{"formula": "Cu3Sn", "sg": "P6_3/mmc", "case": "Y at the Sn position, 1 out of 6", "xc": "PBEsol", "remark": "doubtful", "substitution energy E_sub [eV]": -0.04}